Computed values

| Crystal | Space group | System | Functional | Remark | Result |
|---|---|---|---|---|---|
| bare Ru(0001) | - | band of the Si-C stretch of CH3 bonded to Si (one mode per cell) at the reacting site before the step SiMe3* → SiMe2* + Me* (earlier: SiMe3(NMe2) dissociates at its bond to NMe2), 1.0 nm² cell | PBEsol | - | mean length of the bonds involved in the stretch 1.896 angstrom |
| rock salt MgO | - | Pb incorporated on the Mg sublattice, spin-polarized, total moment 1 μB at charge state +1 and 0 μB at charge state 0 | HISS | such values missed their lab check | vertical photoluminescence energy for electron capture at charge +1 2.73 eV; vertical photoionisation energy for electron release from charge state 0 5.35 eV; vertical optical emission energy, defect to valence band, charge 0 before capture 2.46 eV; E<sub>opt</sub> (vertical), hole photoionization to the valence band from charge +1 5.09 eV |
| Si(111), with one F on each top Si atom | - | etch step Cl2(g) → Cl (on a further Si) + Cl (on a further Si), with the surface's Si-Si and Si-Si parted, and Si-F formed (the first reaction of Cl2 near the Si-Si back bond of (*Si)SiF3; once the site has reacted with 2 F2), 1.15 nm² cell | r²SCAN+rVV10 | this method missed its lab check on barriers; a ligand bridges two atoms, which the equation doesn't show; an adsorbed atom starts beneath the surface; another bond may react more easily | activation energy of the reverse reaction 1.46 eV |
| gas-phase reaction InMe2(CF3) → InMe(CF3) + Me | - | - | a collision-limit estimate on CCSD(T)//PBE0-D3(BJ) | not checked against measurements | log10(k∞,max/s⁻¹) at 200 °C -11.5; log10(k∞,max/s⁻¹) at 300 °C -6.3; log10(k∞,max/s⁻¹) at 400 °C -2.7 |
| oxygen vacancy near the GeO<sub>2</sub>/Ge(001) interface | - | d = 4.8 Å from interface 1 into a-GeO<sub>2</sub>, local coordination 2 × Ge | r²SCAN | one site in one model; one charge is only metastable; the same calculation in HSE06 missed its lab check | thermodynamic transition level ε(+1/0) relative to the Ge valence band maximum -0.63 eV; thermodynamic transition level ε(0/-1) relative to the Ge valence band maximum 0.94 eV |
| the fifth transition state in the aqueous cleavage of the Si-N bond of Si(NHSiH3)F2-NHSiH3 (a cluster model of silicon nitride) by two HF | - | 3 further explicit waters, etchant at 1 mol/L, its parts already together, associative path; at this point: 2 H transfers | B3LYP-D4/C-PCM | - | Si-N bond distance (bond to the leaving group) 1.945 angstrom; imag. freq. (abs. value) 466 cm-1 |
| HfZrO<sub>4</sub> | Pc, #7 | pair made of N incorporated on the O sublattice and Mg incorporated on the Hf sublattice, polar orthorhombic phase, Hf and Zr in alternate (001) planes, charge +2, spin 1/2, on the O site with 2 Hf and 1 Zr at a mean 2.11 Å, about C1 symmetry, nucleus: O with 2 Hf at 2.12 to 2.21 Å and 2 Zr at 2.13 to 2.29 Å, 2.56 Å from the atom with the most spin | HSE06 | - | N<sub>p</sub>↑ − N<sub>p</sub>↓ in the atom's PAW sphere 0.012 electrons |
| amorphous Ga-Zn mixed oxide with a molar Ga-to-Zn ratio of 1:1 | - | O atom (bonded to 2 Ga and 2 Zn; 3.35 Å from the defect) at an O vacancy holding one H (charge +1; as H on metal; the missing O was bonded to 2 Ga and 1 Zn; nearest metals Ga at 1.6 Å, Ga at 2.0 Å, Zn at 2.5 Å, Zn at 3.1 Å and Zn at 3.3 Å) | r²SCAN | not checked against measurements; a learned potential made the glass; without the cell's charged background, about 0.2 eV higher per unit of positive charge; with the core hole its sign may differ | O 1s XPS binding energy shift (initial-state approximation) referenced to the mean of all O sites in the defect-free film -0.29 eV; change in the atom's initial-state O 1s binding energy on introducing the defect -0.09 eV |
| bare rutile GeO2(110) | - | ordered monolayer of the amine C12H27N (R-NH2 → RNH2*, R = dodecyl), 2.8 molecules per nm², 1 per cell | BEEF-vdW on rev-vdW-DF2 geometries | this kind of calculation missed its lab check; sensitive to the slab's thickness; such changes were mostly too negative | WF shift vs. uncoated substrate (flat-band vacuum-level step) -2.75 eV |
| clean Ta(110) surface | - | surface Ta atom (bonded to H and 10 Ta, and to Si of the adsorbate; 0.1 Å above the adsorbate-free surface's top heavy atom; Ta-Ta 2.82 to 3.37 Å, Ta-adsorbate Si 2.84 Å) beside reacted SiH3(NiPr2) (split into C6H14NSi (on Ta) and 3 × H (on Ta)), 0.81 nm⁻² coverage | r²SCAN ΔSCF on r²SCAN+rVV10 geometries | its lab check passed, but had no case like this; other products may be lower | Ta 4f7/2 BE (vs. E<sub>F</sub>, one-point calibration to experiment) 22.19 eV; Ta 4f7/2 binding energy shift relative to the substrate peak 0.62 eV; initial-state contribution to the Ta 4f7/2 core-level shift relative to the substrate peak 0.72 eV; screening component of the substrate-referenced tantalum 4f7/2 binding-energy shift -0.10 eV |
| the aqueous cleavage of the Si-Si bond of SiH3-SiH3 (a cluster model of silicon) by water | - | 4 further explicit waters, in pure water, associative path | r²SCAN-D4/SMD//B3LYP-D4 | this method missed its lab check; the change with temperature is unreliable | per-bond log10 TST rate (rate in s⁻¹) in water alone at T = 80 °C -6.2; per-bond log10 TST rate (rate in s⁻¹) in water alone at T = 160 °C -4.2 |
| zinc- and zirconium-codoped wurtzite AlN, with 8.33% and 8.33% of cation sites occupied, respectively | - | (0001) epitaxial film, -1% biaxial strain, alloy modeled by one Al<sub>40</sub>Zn<sub>4</sub>Zr<sub>4</sub>N<sub>48</sub> SQS, polarization reversal of 48 formula units along the lowest path found without constraints | r²SCAN | not checked against measurements | energy barrier to polarisation reversal, ΔE<sub>b</sub> 83.3 meV per formula unit |
| adsorbed AlCl3 on RhAl(110) (mixed Al/Rh termination, F precoverage 11.9 nm⁻²) | - | periodic surface cell of 1.01 square nanometres | optB88-vdW//rev-vdW-DF2 | the same calculation in rev-vdW-DF2 missed its lab check on clean surfaces; the surface itself rearranges; the layer rearranges into a lower form than its reference; an adsorbed state may be short-lived; it may split as it lands; may include a further rebuilding of the surface; it binds differently on the clean surface | change in adsorption energy relative to the clean surface (positive = weaker binding) 0.19 eV |
| (101) surface of α-cristobalite SiO<sub>2</sub> bearing 2.4 trimethylsiloxy and 2.4 OH groups per square nanometer | - | N atom (in a molecule with no bond to the surface; bonded to 2 C and Sn; one of 3 alike) of intact adsorbed Sn(NMe2)4, 0.61 nm⁻² coverage | r²SCAN+rVV10 | one of several forms of this termination; at best metastable, as a reacted form is lower | shortest N-C bond distance 1.44 angstrom; longest N–C bond 1.45 angstrom; interatomic distance between bonded N and Sn atoms 2.04 angstrom; height z (z = 0 at the top heavy atom of the adsorbate-free surface) 2.2 angstrom |
| HF on Si-terminated tetragonal MoSi<sub>2</sub>(112) in the presence of preadsorbed fluorine (9.7 × 10¹⁴ atoms/cm²) | - | A = 1.24 nm² | rev-vdW-DF2 | the surface itself rearranges; may include a further rebuilding of the surface | F–H bond length in the adsorbate 0.95 angstrom |
| Ga substituting for As near the interface of Al<sub>2</sub>O<sub>3</sub> with the cation-terminated In<sub>0.5</sub>Ga<sub>0.5</sub>As(001) surface | - | at a depth of 7.9 Å in In<sub>0.5</sub>Ga<sub>0.5</sub>As from interface 2 with Al<sub>2</sub>O<sub>3</sub>, bottom In<sub>0.5</sub>Ga<sub>0.5</sub>As(001) face with cation termination, site with bonds to 2 Ga and 2 In | r²SCAN | one site in one model; one charge is only metastable; the same calculation in HSE06 missed its lab check | E(+1/0) − E<sub>V</sub>, with E<sub>V</sub> of In<sub>0.5</sub>Ga<sub>0.5</sub>As -0.21 eV; E(-1/-2) − E<sub>V</sub>, with E<sub>V</sub> of In<sub>0.5</sub>Ga<sub>0.5</sub>As 0.56 eV |
| amorphous Ga-Zn mixed oxide with a molar Ga-to-Zn ratio of 2:1 | - | O atom (neighbours Ga at 1.80 Å (which has 4 O), Ga at 1.87 Å (4 O), Ga at 2.07 Å (5 O)), defect-free, quenched sample 5, rearranged to a lower-energy structure, broadened by 1 eV, energy axis aligned to the experimental ZnO peak | r²SCAN with half a core hole | such values missed their lab check; a learned potential made the glass | O K-edge onset energy (σ = 0.25 Mb) 532.42 eV; centroid energy of the O K-edge absorption spectrum between 528 and 548 eV 539.18 eV; photon energy of the 1st of 2 absorption maxima at the oxygen K edge 536.1 eV; O K-edge absorption peak energy (2nd of 2 peaks) 539.2 eV |
| transition state of the gas-phase reaction CoCp2 + SiCl(OSiH3)3 → CoCpCl + Si(OSiH3)3(cyclo[CHCHCHCHCH]) | - | doublet path; second reactant: a molecular model of a chloride; surface modeled: silica | ωB97X-D3(BJ) | - | distance between the Si and C atoms of the bond being made 1.89 angstrom; Mayer bond order of the incipient Si···C bond 0.91 |
| YAl<sub>3</sub>N<sub>4</sub> | Cm, #8 | Nb incorporated on the Al sublattice, ordered alloy, Wyckoff position 2a, coordinated by 4 N at an average distance of 1.95 Å | r²SCAN with HSE06 band edges | such peaks were too low in GaN | photoluminescence peak energy for radiative recombination of a valence-band hole with the defect in charge state +1 1.73 eV |
| rutile GeO<sub>2</sub> (P42/mnm) with H at 2.08% of the O positions and a dopant density of 1.5 × 10²¹ /cm³ | - | non-SOC calculation, ordered array of neutral impurities, host at its undoped r2SCAN lattice constants | TASK on r²SCAN geometries | the same calculation in HSE06 missed its lab check; the band is ill-defined, so it's taken as rigid; the Fermi level is uncertain; dopant states pin the Fermi level, so the carrier count is an estimate | Fermi level position with respect to the valence band edge (E<sub>F</sub> − E<sub>v</sub>) 4.332 eV; upward shift of the absorption onset energy 1.072 eV |
| bare Ge(100)-p(2×2), buckled-dimer reconstruction | - | reaction InMe3 → InMe2* + Me* (dissociative adsorption), surface supercell of 1.28 nm² | r²SCAN+rVV10 | - | formed In-Ge bond length in the final state (FS) 2.62 angstrom; formed C-Ge bond length in the final state (FS) 1.97 angstrom |
| HfF<sub>4</sub> (100) | - | ligand transfer F* + Si(CH3)3(NMe2) → NMe2* + SiF(CH3)3, which hands NMe2 to a top Hf atom (originally bonded to 6 F), cell area 1.52 nm² | rev-vdW-DF2//r²SCAN+rVV10 | r2SCAN+rVV10 missed its lab check on barriers; a lower path may exist | intrinsic activation energy (relative to the adsorbed reactant) 1.37 eV; apparent activation barrier relative to the separated reactants -0.09 eV; reverse reaction barrier with the products still adsorbed 0.77 eV; maximum energy climb along the path through desorption, from any state to a later one 1.37 eV |
| O vacancy with added 2 H near the interface of amorphous Al2O3 on ZnO(11-20) | - | 0.5 Å from interface 1 on the amorphous Al<sub>2</sub>O<sub>3</sub> side | HSE06 | one site in one model | net spin moment, q = +2 0.00 μB |
| amorphous In-Zn oxide (In:Zn = 1:2) | - | Zn atom (bonded to 5 O; 3.70 Å from the defect) at an O vacancy (charge +2; the missing O was bonded to 3 In and 1 Zn; nearest metals In at 2.2 Å, Zn at 2.2 Å, In at 2.5 Å, In at 2.5 Å and Zn at 3.2 Å) | HSE06 on r²SCAN geometries | such values missed their lab check; a learned potential made the glass; includes a lasting rearrangement of the glass | ⁶⁷Zn NMR quadrupolar coupling parameter C_Q 27.4 MHz |